Computed values

## orthorhombic TiScP(101) (Pnma, #62)
r2SCAN results
E<sub>surf</sub>: 1.57 J/m²

## CdTi<sub>2</sub>C MAX phase
PBEsol results
modulus of elasticity in shear: 63 GPa
Young's modulus E: 162 GPa

## CaZn15Be16Te32 (I-4m2)
HSEsol results
net magnetic moment μ: 0.00 Bohr magnetons per atom

## monoclinic VMnLa<sub>2</sub>O<sub>6</sub> (P2<sub>1</sub>/c, #14)
r2SCAN results
compression modulus: 157 GPa

## famatinite Cu<sub>3</sub>SbS<sub>4</sub>(102) (I-42m, #121)
r2SCAN results
work function φ: 5.38 eV

## rhombohedral MoSr<sub>4</sub>O<sub>6</sub> (R-3c, #167), compare: mixture
LDA results
band gap calculated within the local density approximation: 0.00 eV

## tetragonal Ir<sub>2</sub>Ni (I4/mmm, #139)
r2SCAN results
modulus of elasticity in shear: 175 GPa
Young's modulus E: 443 GPa

## Ba3Fe2O6 (I4/mmm)
r2SCAN+rVV10 results
E<sub>f</sub>: -2.50 eV atom⁻¹

## Al31WO48 (R3)
r2SCAN results
average volume per atom: 8.6 A^3/atom

## cation-ordered wurtzite WZn<sub>3</sub>N<sub>4</sub>
r2SCANh results
average volume per atom: 12.2 A^3/atom

## half-Heusler RuTaSb
r2SCANh results
E<sub>f</sub>: -0.57 eV atom⁻¹

## monoclinic NiCu<sub>2</sub>O<sub>4</sub> (C2/c, #15)
r2SCAN results
compression modulus: 156 GPa